Computed values

Compound; Symmetry; Case; Theory; Remark; Result; experiment
hafnia (HfO2); -; film with its surfaces parallel to the (100) planes, with a thickness of about 10 Å; HSE06@PBE; -; ionisation energy 8.26 eV; -
Co; Fm-3m; neutral C interstitial, 27-atom cell, from the pure elements; PBEsol; doubtful; energy of formation 0.39 eV; -
InGaS2; No. 186; point defect Si_Ga, +1.5% equibiaxial strain parallel to (0001), Si doping level 12.5%; MS2; doubtful; "M_tot per cell 0.298 Bohr magnetons; maximum site-projected spin moment 0.021 Bohr magnetons"; -
Ge5Si7; No. 156; -; GFN1-xTB (tight binding); -; "elastic stiffness constant C33 155.5 GPa; elastic stiffness constant C44 30.23 GPa; Poisson's ratio ν_H in the Hill approximation 0.284; hardness (Vickers, empirical estimate) 5.927 GPa"; -
Ni2AuAg; No. 12; -; EAM (force field); without LO-TO splitting; highest phonon wavenumber at q = 0 (without LO–TO splitting) 221 cm-1; -
WMoSi2C4; No. 156; point defect V_C^{×} (next to 3 Mo and 1 Si), 32-atom simulation cell, with respect to the elemental phases; LDA; doubtful: it includes the strain energy of another functional's geometry; energy of formation 0.81 eV; -
TiCo2InN; No. 123; -; SevenNet-l3i5 (machine-learned potential); -; "highest zone-center phonon frequency of the computed cell 458.1 cm-1; ΔH_mix relative to Ti3InN (Pm-3m) and Co3InN (Pm-3m) 58.03 meV/atom"; -
HfNi2GaAs; I4mm; (100) surface, 3.8 Å film; PBEsol; -; work function φ 3.97 eV; -
Ge2Sc2Se5; No. 164; 2D sheet, 1-layer; r2SCAN+rVV10; doubtful: it includes the strain energy of another functional's geometry; formation enthalpy -1.09 eV per atom; -
cadmium orthostannate (Cd2SnO4); No. 55; (0 1 0) surface, 10.0 Å thick film; PBEsol; -; "mean nearest-neighbor separation 2.104 Å; slab thickness between the outermost nuclei 8.630 Å; minimum interatomic distance 2.042 Å"; -
rock salt barium sulphide; No. 225; (1 1 0) surface, 11.4 Å thick film; PBE0@PBE; -; ionisation energy 4.77 eV; BaS (cubic, Fm-3m): ionisation energy 4.9 eV (298 K, photoelectric threshold)
AuAgAl; No. 160; (11-20) surface, 4.4 Å thick film; PBE; -; work function φ 4.60 eV; -
Cu2In2STeSe2; No. 5; -; HSE06; -; computed band gap E_g 0.76 eV; -
CaBr2; -; (001) film, about 11 Å thick, with Sr for the outermost Ca; LDA; -; computed minimum direct energy gap 3.896 eV; -
cadmium selenide (CdSe); -; film with its surfaces parallel to the (110) planes, with a thickness of about 9 Å; PBE; -; computed band gap E_g 1.35 eV; -
GST124 (GeSb2Te4); No. 160; -; LAK; doubtful: the gap is so narrow that the bands may be crossed or inverted; computed band gap E_g 0.07 eV; -
Mg3ZnSe4; No. 166; (11-20) surface, 9.6 Å thick film; PBE+D3(BJ); -; ionisation energy 4.67 eV; -
Ga3AlP3As; R3m; neutral Ga vacancy (site 2 of 3), 32-atom cell; revPBE; doubtful; "M_tot per cell 0.161 Bohr magnetons; maximum site-projected spin moment 0.034 Bohr magnetons"; -
SnZnS2; -; 2D sheet; PBE+D3(BJ); doubtful; ionisation energy 5.85 eV; -
Ga2SeS; No. 12; 2D sheet, 1-layer; PBE+D3(BJ); -; ionisation energy 6.05 eV; -
ScIn2Al3N6; No. 157; (10-10) surface, 4.9 Å thick film; PET-OMAD-S (machine-learned potential); -; surface energy 1.65 J m⁻²; -
Al3InO6; R3; neutral O vacancy (4-fold site), 40-atom cell, from the pure elements; r2SCAN; -; energy of formation 5.23 eV; -
TiPtNiAl3; No. 38; -; r2SCAN; -; electronic density of states near the Fermi level (within about 0.2 eV) 0.474 states/eV per atom; -
Ta2W2CN3; No. 156; (11-20) surface, 5.8 Å thick film; PBEsol; -; surface energy 3.10 J m⁻²; -